DFT results

FePd6Zn5 in C2/m, no. 12 by optB88-vdW → electronic density of states near the Fermi level (within about 0.4 eV) 0.425 states/eV per atom, spin polarization P close to the Fermi level -43.88 %, largest single-site spin moment (m_max) 3.149 μ_B
AuIn4Pd15 in P4/mmm, no. 123 by SG4 → electronic density of states near the Fermi level (within about 0.4 eV) 0.846 states/eV per atom
CuAl2O4 in I41/amd by rev-vdW-DF2 → electronic density of states near the Fermi level (within about 0.4 eV) 0.494 states/eV per atom, spin polarization P close to the Fermi level -67.71 %, largest single-site spin moment (m_max) 0.635 μ_B
Sn4AsSeS2 in P2/m, I substituting for S (site 1 of 2), 1 in 8 by OFR2 → electronic density of states near the Fermi level (within about 0.4 eV) 0.314 states/eV per atom
Al7Ca3Mg2 in C2/m, no. 12 by LDA → electronic density of states near the Fermi level (within about 0.4 eV) 0.413 states/eV per atom
Au2MgSc3 in P4/mmm, no. 123, neutral Sc vacancy (13-fold site), 54-atom cell by vdW-DF-C09 → electronic density of states near the Fermi level (within about 0.4 eV) 0.887 states/eV per atom
C4HfSi2W in P3m1, no. 156, N-on-C substitution (next to 4 Si), 1 in 16 by GGA-PBEsol → electronic density of states near the Fermi level (within about 0.4 eV) 0.365 states/eV per atom
TaCo2Al5 in I4/mmm, neutral Co vacancy, 40-atom cell by MS-B86bl → electronic density of states near the Fermi level (within about 0.4 eV) 0.292 states/eV per atom
Mo2S5Se3Ti2 in P3m1, no. 156 by GFN1-xTB (tight binding) (remark: doubtful: it relaxed to a cell whose proportions differ from the given one's by over 8%) → electronic density of states near the Fermi level (within about 0.4 eV) 0.496 states/eV per atom
GaIrO4 in I41md, no. 109 by BLYP → electronic density of states near the Fermi level (within about 0.4 eV) 0.379 states/eV per atom
Sc3TiN4 in Cmmm, H substituting for N (next to 5 Sc and 1 Ti), 1 in 16 by r²SCAN → electronic density of states near the Fermi level (within about 0.4 eV) 0.238 states/eV per atom
C3Ge7Si4 in R3m, no. 160 by r²SCAN → electronic density of states near the Fermi level (within about 0.4 eV) 0.072 states/eV per atom
Ti4AlCN2 in P63/mmc, P substituting for N, 25% P by mTASK → electronic density of states near the Fermi level (within about 0.4 eV) 0.354 states/eV per atom
Ru2GaP in P4/mmm by HSE → electronic density of states near the Fermi level (within about 0.4 eV) 0.170 states/eV per atom
YPd9In2 in P4/mmm, Ni substituting for Pd (site 4 of 4), 1 in 18 by GGA-PBEsol → electronic density of states near the Fermi level (within about 0.4 eV) 0.763 states/eV per atom, spin polarization P close to the Fermi level -6.67 %, total spin moment ms of the cell 0.595 μ_B, largest single-site spin moment (m_max) 0.314 μ_B
Au3InSc4 in R-3m, no. 166, neutral Au vacancy (14-fold site), 32-atom cell by HSE → electronic density of states near the Fermi level (within about 0.4 eV) 0.528 states/eV per atom
CoScSn4 in Fmmm, no. 69, Zn-on-Co substitution, 1 in 4 by GGA-PBEsol → electronic density of states near the Fermi level (within about 0.4 eV) 0.586 states/eV per atom
AlCu5Ni6 in Immm, no. 71 by r²SCAN → electronic density of states near the Fermi level (within about 0.4 eV) 1.009 states/eV per atom
Co2Ni5Pd in Pbam, no. 55, neutral Pd vacancy, 32-atom cell by BEEF-vdW → electronic density of states near the Fermi level (within about 0.4 eV) 1.389 states/eV per atom, spin polarization P close to the Fermi level -76.25 %, total spin moment ms of the cell 28.09 μ_B, largest single-site spin moment (m_max) 1.795 μ_B
MnTa2W in Fm-3m, no. 225 by GGA-PBEsol → electronic density of states near the Fermi level (within about 0.4 eV) 0.633 states/eV per atom, G_VRH 106.7 GPa, Young's modulus E in the Hill approximation 280.9 GPa, elastic tensor component C11 436.8 GPa, elastic tensor component C12 163.2 GPa, elastic tensor component C44 90.29 GPa
Ir2La6NiPt in R3, no. 146, Au-on-Pt substitution, 1 in 4 by HSE → electronic density of states near the Fermi level (within about 0.4 eV) 0.632 states/eV per atom
S2Se6TaW3 in Pmm2, no. 25, neutral W vacancy (site 2 of 3), 24-atom cell by rVV10 → electronic density of states near the Fermi level (within about 0.4 eV) 0.317 states/eV per atom
Al3Co4Ge in Pmmm, no. 47, Fe-on-Co substitution (next to 8 Al), 1 in 16 by r²SCAN (remark: doubtful) → electronic density of states near the Fermi level (within about 0.4 eV) 0.360 states/eV per atom, spin polarization P close to the Fermi level 41.99 %, total spin moment ms of the cell 6.094 μ_B, largest single-site spin moment (m_max) 1.083 μ_B
PdSe2 in Pa-3, no. 205, Sn-on-Pd substitution, 1 in 8 by mBEEF → electronic density of states near the Fermi level (within about 0.4 eV) 0.556 states/eV per atom